Simulation summary

AgCuPdSn [Pm] was studied in PBEsol, where its mean distance from Pd to its 12 nearest neighbours equals 2.833 Å.
Within LDA, a sheet of InS (remark: doubtful: it includes the strain energy of another functional's geometry) is found to have a formation energy of -0.56 eV/atom.
CsSnIClBr [Pmmm] (3 + 3 superlattice) was studied in r2SCAN, where its lattice constant a equals 5.842 Å and its lattice constant b equals 5.879 Å.
Within SCAN, tetragonal potassium metaniobate is found to have a calculated band gap of 1.94 eV.
ZrHfGe2 [Pmmm] was studied in MS2, where its density of states within about 0.4 eV of the Fermi level equals 0.433 states/eV per atom.
Within PBEsol, CdO2Zn [P-4m2] (remark: doubtful: it includes the strain energy of another functional's geometry) is found to have a formation energy of -1.20 eV/atom.
SSeTe2VW [P3m1] (2/2 superlattice) was studied in LDA, where its density of states within about 0.4 eV of the Fermi level equals 0.424 states/eV per atom, its spin polarisation near the Fermi level equals -16.05 % and its largest spin moment on one atom equals 0.596 μB.
BiGa2In2P2Sb [P3m1] (2/2 superlattice) was studied in LDA, where its formation energy equals -0.01 eV/atom.